Calculated properties

Task: estimate the DFT (r2SCAN) result for orthorhombic AgSeO3 (#62).
Answer: mass per unit volume 5.65 g/cm3, signed distance to the hull of all other phases (positive above) 34 meV atom⁻¹ and cohesive energy 3.34 eV atom⁻¹

Task: estimate the r²SCAN+U result for orthorhombic Cr3VO8 (#71).
Answer: mass per unit volume 4.82 g/cm3, signed distance to the hull of all other phases (positive above) 29 meV atom⁻¹ and density of states at the Fermi energy 0.19 per eV per atom

Q: What does DFT (r2SCAN) give for trigonal Sc2Ti2B5C (#156)?
A: The mass per unit volume is 4.04 g/cm3, the signed distance to the hull of all other phases (positive above) is 30 meV atom⁻¹, the cohesive energy is 6.53 eV atom⁻¹ and the density of states at the Fermi energy is 0.33 per eV per atom.

Task: estimate the DFT (r2SCAN) result for tetragonal LuCo2 (#141).
Answer: mass per unit volume 11.05 g/cm3, signed distance to the hull of all other phases (positive above) -26 meV atom⁻¹, cohesive energy 4.80 eV atom⁻¹ and density of states at the Fermi energy 1.11 per eV per atom

Q: What does DFT (r2SCAN) give for monoclinic La2ScMoO6 (#14)?
A: The mass per unit volume is 6.44 g/cm3, the signed distance to the hull of all other phases (positive above) is 39 meV atom⁻¹ and the cohesive energy is 6.78 eV atom⁻¹.

Q: What does DFT (r2SCAN) give for monoclinic NaAgO2 (#12)?
A: The mass per unit volume is 5.20 g/cm3.

Q: What does DFT (r2SCAN) give for hexagonal TlRa2PaO6 (#186)?
A: The mass per unit volume is 8.87 g/cm3, the signed distance to the hull of all other phases (positive above) is 114 meV atom⁻¹ and the cohesive energy is 5.54 eV atom⁻¹.

Task: estimate the DFT (r2SCAN) result for orthorhombic Li2PdSe2 (#71).
Answer: mass per unit volume 4.83 g/cm3, signed distance to the hull of all other phases (positive above) 135 meV atom⁻¹ and cohesive energy 3.34 eV atom⁻¹

Q: What does DFT (r2SCAN) give for BaVS3 (P63/mmc)?
A: The mass per unit volume is 4.29 g/cm3, the cohesive energy is 4.70 eV atom⁻¹ and the density of states at the Fermi energy is 0.43 per eV per atom.
When BaVS3 (hexagonal, P63/mmc) is measured, the density is 4.28 g/cm³ (X-ray diffraction).

Task: estimate the r²SCAN+rVV10 result for rhombohedral Na2TiBr6 (#146).
Answer: mass per unit volume 3.68 g/cm3 and cohesive energy 3.27 eV atom⁻¹

Task: estimate the DFT-PBE result for hexagonal KSnP (#186).
Answer: mass per unit volume 3.44 g/cm3, signed distance to the hull of all other phases (positive above) -38 meV atom⁻¹ and cohesive energy 2.88 eV atom⁻¹

Q: What does r²SCAN+rVV10 give for cubic NpSb (#225)?
A: The mass per unit volume is 9.47 g/cm3, the signed distance to the hull of all other phases (positive above) is -58 meV atom⁻¹, the cohesive energy is 4.74 eV atom⁻¹ and the density of states at the Fermi energy is 0.20 per eV per atom.

Task: estimate the DFT (r2SCAN) result for orthorhombic BaNiGe (#62).
Answer: mass per unit volume 5.90 g/cm3, signed distance to the hull of all other phases (positive above) -40 meV atom⁻¹, cohesive energy 4.07 eV atom⁻¹ and density of states at the Fermi energy 0.65 per eV per atom

Q: What does DFT (r2SCAN) give for tetragonal KGaS2 (#122)?
A: The mass per unit volume is 2.85 g/cm3, the signed distance to the hull of all other phases (positive above) is 55 meV atom⁻¹ and the cohesive energy is 3.59 eV atom⁻¹.

Q: What does r²SCAN+rVV10 give for monoclinic Na2MnSnTe4 (#5)?
A: The mass per unit volume is 4.67 g/cm3, the signed distance to the hull of all other phases (positive above) is 30 meV atom⁻¹ and the cohesive energy is 3.03 eV atom⁻¹.

Task: estimate the DFT (r2SCAN) result for Mn4Si (Immm).
Answer: mass per unit volume 6.18 g/cm3, cohesive energy 3.64 eV atom⁻¹ and density of states at the Fermi energy 0.614 per eV per atom